Within DFT (PBEsol), BeCu₂GeSe₄ [I4̄2m] is found to have a formation enthalpy of -0.34 eV/atom.